GGA-PBE run on wurtzite-derived magnesium germanium nitride(100), 13.7 Å film (remark: doubtful: it includes the strain energy of another functional's geometry) finished: E_surf = 1.64 J m⁻²
GGA-PBEsol run on Ge1 Pt2 Si1(100) [No. 31], 7.3 Å film (remark: doubtful: it includes the strain energy of another functional's geometry) finished: E_surf = 1.50 J m⁻²
PW91 run on Pd2GeSi [P21], (100) surface, 4.9 Å film (remark: doubtful: it includes the strain energy of another functional's geometry) finished: E_surf = 0.60 J m⁻²
SevenNet-l3i5 (machine-learned potential) run on fcc cobalt(110), 7.5 Å film finished: E_surf = 2.27 J m⁻²; vs experiment: Co (Fm-3m): mean surface energy = 1.95 J/m² (solid at melting point)
GGA-PBEsol run on CdHgS2 [P3m1], (11-20) surface, 8.3 Å film finished: E_surf = 0.29 J m⁻²
PBE+D3 run on Al2 Zn1(001) [No. 71], 16.9 Å film (remark: doubtful: it includes the strain energy of another functional's geometry) finished: E_surf = 1.26 J m⁻²
PBE+U run on zircon-type yttrium orthovanadate(100), 10.7 Å film (remark: doubtful: it includes the strain energy of another functional's geometry) finished: E_surf = 0.50 J m⁻²
GGA-PBEsol run on Ir3 Rh1(010) [No. 12], 6.8 Å film finished: E_surf = 3.25 J m⁻²
RPBE run on ScTaRuFe [P4mm], (110) surface, 8.7 Å film (remark: doubtful: it includes the strain energy of another functional's geometry) finished: E_surf = 2.15 J m⁻²
MACE-MPA-0+D3(BJ) (machine-learned potential) run on yttrium oxide(0001) [No. 167], 5.1 Å film finished: E_surf = 1.62 J m⁻²; vs experiment: Y2O3 (cubic, Ia-3): mean surface energy = 1.66 J/m² (surface enthalpy)
PET-OMAD-S (machine-learned potential) run on CuPt-ordered InAlP₂(112̄0) [No. 160], 8.1 Å film finished: E_surf = 0.80 J m⁻²
GGA-PBEsol run on zirconium dodecaboride(001) [No. 225], 11.1 Å film finished: E_surf = 3.98 J m⁻²